Zn4In2O7 (P63/mmc) by r²SCAN => rigidity modulus 48 GPa, Young's modulus E 130 GPa
orthorhombic BaWS₄ (Pnna) by r²SCAN => rigidity modulus 8 GPa, Young's modulus E 21 GPa
triclinic Na₇AgSi₈O₈N₈ (P1) by r²SCAN+rVV10 => rigidity modulus 68 GPa, Young's modulus E 171 GPa
monoclinic LuWO₄ (P2/c) by r²SCAN+U => rigidity modulus 75 GPa, Young's modulus E 198 GPa
tetragonal MgZr₂N₃ (I4/mmm) by r²SCAN => rigidity modulus 166 GPa, Young's modulus E 403 GPa
α-bismuth oxide (P2₁/c) by r²SCAN+D4 => rigidity modulus 32 GPa, Young's modulus E 83 GPa; vs expt.: Bi2O3 (β (tetragonal)): Young's modulus = 90 GPa (490 nm film on fused quartz, (021) oriented, nanoindentation)
Li8Th3ZrTe12 (C2) by r²SCAN => rigidity modulus 15 GPa, Young's modulus E 38 GPa
monoclinic barium pentafluoroaluminate (P2₁/c) by r²SCAN => rigidity modulus 24 GPa, Young's modulus E 61 GPa